NiPdCo6 (space group #25) by LDA (VWN) -> density of states N(E) averaged over approximately EF ± 0.2 eV 1.018 states/eV per atom, DOS spin polarization near EF -68.84 %, highest spin moment of any atom 1.710 μB
Mo2VSi3C6 (space group #156) by SCAN+rVV10 (remark: doubtful: the cell isn't fully relaxed) -> heat of formation 0.04 eV/atom
ZrSi2 (space group #181) by DFT (PBEsol) -> theoretical bandgap energy 0.00 eV; vs observed: ZrSi2 (Cmcm): band gap 0 eV (metallic, no gap)
Fe2YCaO5 (space group #123), on the lattice of BaYFe2O5 by DFT (PBEsol) -> magnetic moment 0.77 μB/atom